Simulation summary

Crystal	System	Method	Remark	Formation energy of the initial state from the neutral site and gas-phase H2O [eV]	Apparent reaction barrier measured from the isolated neutral site and gaseous H2O [eV]	ΔEFS vs. neutral site + H2O(g) [eV]
a regular Si-O bond near the interface of SiO2 on Si0.5Ge0.5(001) strained to Si	0.6 Å into the Si0.5Ge0.5 from interface 1, total charge 0, reaction: Si-O + H2O → Si-OH + H-O	RPBE	one path at one site in one model; not checked against measurements	0.73	2.24	1.75